DFT results

When a neutral Ba vacancy in orthorhombic BaBr2 in Pnma (24-atom cell) is calculated with TPSS, the calculated largest E_g near the Fermi energy is 2.602 eV and the calculated HOMO-LUMO gap is 1.868 eV. When the (100) surface of BiAlW in I4mm (3.5 Å film) is calculated with PBE (remark: doubtful: the cells may differ in a second way, such as a distortion that only some of them made, so their differences needn't come from the stated change), the surface energy σ is 1.30 J m-2. We ran PW91 on the (100) surface of TiGeO4 in Cmmm (9.6 Å film) and found that its calculated E_g^dir is 1.035 eV. When the (11-20) surface of RuPdSi4 in R-3m (4.0 Å film) is calculated with PET-OMat-S (machine-learned potential), the surface energy σ is 1.07 J m-2. We ran PBE+D3(BJ) on the (10-10) surface of wurtzite BP in P63mc (13.8 Å film) and found that its VBM depth below vacuum is 4.93 eV. We ran r2SCAN+SOC on alpha-ThSi2 and found that its density of electronic states g(E) within roughly 0.2 eV on either side of the Fermi level is 0.648 states/eV per atom. When a Se atom occupying a Br lattice site in CrAsBr in P3m1 (1 in 9) is calculated with rev-vdW-DF2, the a-axis length is 3.564 angstrom, the length of lattice vector c is 5.732 angstrom, the mean distance between the dopant and its 3 nearest neighbours is 2.412 angstrom and the atomic volume change ΔΩ/Ω_0 is -3.513 %. When the (001) surface of CrB-type WB (7.8 Å film) is calculated with PBE, the surface energy σ is 3.44 J m-2. When the neutral Li interstitial in ordered SnS1.5Se0.5 in Imm2 (24-atom cell, from the pure elements) is calculated with PBEsol, the defect formation enthalpy ΔH_f is -1.84 eV. When the (001) surface of C49 TiSi2 in Cmcm (3.6 Å film) is calculated with PBEsol, the surface energy σ is 1.95 J m-2. We ran r²SCAN on the (11-20) surface of W3TaTi2 in P3m1 (9.0 Å film) and found that its work function φ is 4.70 eV. When the (001) surface of rock-salt GeC (8.7 Å film) is calculated with PBEsol, the mean nearest-neighbour distance is 2.116 angstrom, the slab thickness between the outermost nuclei is 6.417 angstrom and the shortest interatomic contact is 2.114 angstrom. We ran PBE on the (11-20) surface of YAl3N4 in P3m1 (4.9 Å film) and found that its surface energy σ is 1.37 J m-2. When the (101) surface of bct C in I4/mmm (10.8 Å film, hydrogen-capped) is calculated with SCC-DFTB+LJ (tight binding), the calculated E_gap is 6.96 eV. As measured, bulk C (phase not stated) has a band gap of 5.5 eV (indirect). When the (110) surface of full-Heusler AlRu2Ti (8.5 Å film) is calculated with optB88-vdW, the density of electronic states g(E) within roughly 0.2 eV on either side of the Fermi level is 0.674 states/eV per atom. When an isolated sheet of rhombohedral WS2 (4 layers) is calculated with PBE+D3(BJ) (remark: doubtful), the conduction band minimum below the vacuum level is 3.86 eV. We ran PBEsol on the (100) surface of ordered Zr0.5Ti0.5O2 in C2/m (15.4 Å film) and found that its VBM depth below vacuum is 6.06 eV. When a Ti atom occupying a Ga lattice site (site 1 of 2) in defect chalcopyrite Ga2HgSe4 (25% Ti) is calculated with HSE06, the calculated HOMO-LUMO gap is 0.800 eV, the net μ_spin per cell is 0.999 μB and the largest on-site spin moment is 0.852 μB. When a neutral Zn self-interstitial in Mn3Zn2O8 in P6_3mc (26-atom cell) is calculated with PBE, the net μ_spin per cell is 16 μB and the largest on-site spin moment is 2.433 μB. When LiAgS in I4/mmm is calculated with LDA, the calculated E_gap is 1.82 eV. We ran PBEsol on a thin (111)-oriented layer of SrF2 (about 10 Å thick, with H for the outermost F) and found that its vertical height h between the lowest and highest atoms is 8.348 angstrom and its nearest-neighbor distance between a substituted site and the rest of the film is 2.501 angstrom. When PbSnNb6 in Pm-3 is calculated with PBE, the enthalpy of formation is -0.05 eV atom⁻¹. We ran PET-OMAD-S (machine-learned potential) on the (010) surface of Al6AsP2Sb3 in Cm (12.4 Å film) and found that its surface energy σ is 0.62 J m-2. We ran MACE-MPA-0 (machine-learned potential) on Ti2SrBaO6 in R3m and found that its V/N is 12.9 Å3/atom.